Calculated properties

According to PBE0-D3(BJ)/SMD//B3LYP-D4 with no outer waters, the aqueous equilibrium [InF4(H2O)2]⁻ + F⁻ ⇌ [InF5(H2O)]²⁻ + H2O (remark: the same calculation in ωB97M-V/SMD missed its lab check; the method's mean absolute error on like measurements is 8.8 log units) has a log K for binding at 25 °C of 10.4.
At the r2SCAN-D4/SMD//B3LYP-D4 with 12 explicit outer waters level, the aqueous equilibrium [In(NH2OH)(H2O)5]³⁺ + NH2OH ⇌ [In(NH2OH)2(H2O)4]³⁺ + H2O (ligand, in any protonation state: hydroxylamine) (remark: the same calculation in ωB97M-V/SMD missed its lab check; the method's mean absolute error on like measurements is 1.9 log units) shows a log K for binding at 25 °C of 1.2.
At the PBE0-D3(BJ)/SMD//B3LYP-D4 with no outer waters level, [Ru(C3H2O4)(H2O)4]^+ + C3H2O4^2- = [Ru(C3H2O4)2(H2O)2]^- + 2 H2O (aqueous) (ligand, in any protonation state: malonate) (remark: the same calculation in ωB97M-V/SMD missed its lab check; the method's mean absolute error on like measurements is 8.8 log units) shows a log K for binding at 25 °C of 22.0.
According to ωB97M-V/SMD//B3LYP-D4 with no outer waters, the aqueous equilibrium [Ga(H2O)6]³⁺ + C2H3O3⁻ ⇌ [Ga(C2H3O3)(H2O)4]²⁺ + 2 H2O (ligand, in any protonation state: glycolate) (remark: this method missed its lab check; the method's mean absolute error on like measurements is 8.1 log units) has a log K for binding at 25 °C of 12.1 and a ΔG° of reaction at 25 °C of -68.9 kJ mol⁻¹.
At the r2SCAN-D4/SMD//B3LYP-D4 with 12 explicit outer waters level, the aqueous equilibrium [Cr(H2O)6]³⁺ + C4H4O6²⁻ ⇌ [Cr(C4H4O6)(H2O)4]⁺ + 2 H2O (ligand, in any protonation state: L-tartrate) (remark: the same calculation in ωB97M-V/SMD missed its lab check; the method's mean absolute error on like measurements is 1.9 log units) shows a log K for binding at 25 °C of 10.0.
At the LC-ωPBE-D3(BJ)/SMD//B3LYP-D4 with no outer waters level, Cu(C2H3O2)(H2O)(aq) + C2H3O2⁻ = Cu(C2H3O2)2⁻ + H2O (ligand, in any protonation state: acetate) (remark: the same calculation in ωB97M-V/SMD missed its lab check; the method's mean absolute error on like measurements is 8.8 log units) shows a log K for binding at 25 °C of 5.4.
At the PBE0-D3(BJ)/SMD//B3LYP-D4 with 12 explicit outer waters level, the aqueous equilibrium [Cu(H2O)6]²⁺ + C2H3N ⇌ [Cu(C2H3N)(H2O)4]²⁺ + 2 H2O (ligand, in any protonation state: acetonitrile) (remark: the same calculation in ωB97M-V/SMD missed its lab check; the method's mean absolute error on like measurements is 2.2 log units) shows a log K for binding at 25 °C of 3.6.
According to LC-ωPBE-D3(BJ)/SMD//B3LYP-D4 with no outer waters, the aqueous equilibrium [NbF6]⁻ + F⁻ ⇌ [NbF7]²⁻ (remark: the same calculation in ωB97M-V/SMD missed its lab check; the method's mean absolute error on like measurements is 8.8 log units) has a log K for binding at 25 °C of 5.4.
At the PBE0-D3(BJ)/SMD//B3LYP-D4 with 12 explicit outer waters level, the aqueous equilibrium [Sn(H2O)5]²⁺ + C2H2N3⁻ ⇌ [Sn(C2H3N3)(OH)(H2O)2]⁺ + 2 H2O (ligand, in any protonation state: 1,2,4-triazole) (remark: the same calculation in ωB97M-V/SMD missed its lab check; the method's mean absolute error on like measurements is 2.2 log units) shows a log K for binding at 25 °C of 8.0.
At the ωB97M-V/C-PCM//B3LYP-D4 with no outer waters level, [Ce(H2O)8]³⁺(aq) + SO4²⁻(aq) ⇌ [Ce(SO4)(H2O)7]⁺(aq) + H2O (ligand, in any protonation state: sulfate) (remark: the same calculation in ωB97M-V/SMD missed its lab check) shows a log K for binding at 25 °C of 19.7.
At the ωB97M-V/C-PCM//B3LYP-D4 with no outer waters level, the aqueous complexation reaction [In(H2O)6]³⁺ + C9H6NO⁻ = [In(C9H6NO)(H2O)4]²⁺ + 2 H2O (ligand, in any protonation state: 8-hydroxyquinolinate) (remark: the same calculation in ωB97M-V/SMD missed its lab check; a structure keeps a stray imaginary mode) shows a log K for binding at 25 °C of 33.9.
According to PBE0-D3(BJ)/SMD//B3LYP-D4 with no outer waters, the association of [Pb(NH3)2(H2O)2]²⁺ and NH3 yielding [Pb(NH3)3(H2O)2]²⁺ in aqueous medium (remark: the same calculation in ωB97M-V/SMD missed its lab check; the method's mean absolute error on like measurements is 8.8 log units) has a log K for binding at 25 °C of 2.3.
According to PBE0-D3(BJ)/SMD//B3LYP-D4 with 12 explicit outer waters, the aqueous equilibrium [Ce(SO4)(H2O)7]⁺ + SO4²⁻ ⇌ [Ce(SO4)2(H2O)6]⁻ + H2O (ligand, in any protonation state: sulfate) (remark: the same calculation in ωB97M-V/SMD missed its lab check; the method's mean absolute error on like measurements is 2.2 log units) has a log K for binding at 25 °C of 4.3.
At the ωB97M-V/C-PCM//B3LYP-D4 with no outer waters level, the aqueous equilibrium [TeCl5]⁻ + Cl⁻ ⇌ [TeCl6]²⁻ (remark: the same calculation in ωB97M-V/SMD missed its lab check) shows a log K for binding at 25 °C of 4.6.
At the ωB97M-V/C-PCM//B3LYP-D4 with no outer waters level, the anation of [Fe(H2O)6]³⁺ by C3H6NO2⁻ in aqueous medium to yield [Fe(C3H7NO2)(OH)(H2O)4]²⁺ and H2O (ligand, in any protonation state: L-alaninate) (remark: the same calculation in ωB97M-V/SMD missed its lab check) shows a log K for binding at 25 °C of 36.0.
At the ωB97M-V/SMD//B3LYP-D4 with no outer waters level, [Co(H2O)6]²⁺ + C6H5O3⁻ = [Co(C6H5O3)(H2O)4]⁺ + 2 H2O (aqueous) (ligand, in any protonation state: maltolate) (remark: this method missed its lab check; the method's mean absolute error on like measurements is 8.1 log units) shows a log K for binding at 25 °C of 14.5 and a ΔG° of reaction at 25 °C of -82.6 kJ mol⁻¹.
At the PBE0-D3(BJ)/SMD//B3LYP-D4 with no outer waters level, the anation of [Fe(H2O)6]³⁺ by NO3⁻ in aqueous medium to yield [Fe(NO3)(H2O)5]²⁺ and H2O (ligand, in any protonation state: nitrate) (remark: the same calculation in ωB97M-V/SMD missed its lab check; the method's mean absolute error on like measurements is 8.8 log units) shows a log K for binding at 25 °C of 4.3.
According to ωB97M-V/SMD//B3LYP-D4 with 12 explicit outer waters, the aqueous equilibrium [Ni(C2H8N2)(H2O)4]²⁺ + C2H8N2 ⇌ [Ni(C2H8N2)2(H2O)2]²⁺ + 2 H2O (ligand, in any protonation state: ethylenediamine) (remark: this method missed its lab check; the method's mean absolute error on like measurements is 1.8 log units; a structure keeps a stray imaginary mode) has a log K for binding at 25 °C of 9.7 and a ΔG° of reaction at 25 °C of -55.6 kJ mol⁻¹.
According to ωB97M-V/SMD//B3LYP-D4 with no outer waters, the aqueous equilibrium [Cu(NH3)4(H2O)2]²⁺ + NH3 ⇌ [Cu(NH3)5]²⁺ + 2 H2O (remark: this method missed its lab check; the method's mean absolute error on like measurements is 8.1 log units) has a log K for binding at 25 °C of 2.7 and a ΔG° of reaction at 25 °C of -15.6 kJ mol⁻¹.
According to ωB97M-V/C-PCM//B3LYP-D4 with no outer waters, aqueous complex formation ([Mn(H2O)6]^2+ + HO2^- = [Mn(HO2)(H2O)5]^+ + H2O) (ligand, in any protonation state: peroxide) (remark: the same calculation in ωB97M-V/SMD missed its lab check) has a log K for binding at 25 °C of 16.1.
According to LC-ωPBE-D3(BJ)/SMD//B3LYP-D4 with no outer waters, the aqueous-phase reaction [Co(H2O)6]²⁺ + C2H7NO → [Co(C2H7NO)(H2O)4]²⁺ + 2 H2O (ligand, in any protonation state: ethanolamine) (remark: the same calculation in ωB97M-V/SMD missed its lab check; the method's mean absolute error on like measurements is 8.8 log units) has a log K for binding at 25 °C of 8.4.
At the ωB97M-V/SMD//B3LYP-D4 with 12 explicit outer waters level, the formation of [NiBr(H2O)5]⁺ from [Ni(H2O)6]²⁺ and Br⁻ in water with loss of H2O (remark: this method missed its lab check; the method's mean absolute error on like measurements is 1.8 log units) shows a log K for binding at 25 °C of -0.3 and a ΔG° of reaction at 25 °C of 1.5 kJ mol⁻¹.
According to ωB97M-V/SMD//B3LYP-D4 with 12 explicit outer waters, [Zn(H2O)6]²⁺ + C3H6NO2⁻ = [Zn(C3H6NO2)(H2O)4]⁺ + 2 H2O (aqueous) (ligand, in any protonation state: L-alaninate) (remark: this method missed its lab check; the method's mean absolute error on like measurements is 1.8 log units) has a log K for binding at 25 °C of 7.8 and a ΔG° of reaction at 25 °C of -44.5 kJ mol⁻¹.
According to r2SCAN-D4/SMD//B3LYP-D4 with 12 explicit outer waters, the complexation equilibrium [Ni(C2O4)(H2O)4](aq) + C2O4²⁻(aq) ⇌ [Ni(C2O4)2(H2O)2]²⁻(aq) + 2 H2O (ligand, in any protonation state: oxalate) (remark: the same calculation in ωB97M-V/SMD missed its lab check; the method's mean absolute error on like measurements is 1.9 log units) has a log K for binding at 25 °C of 3.8.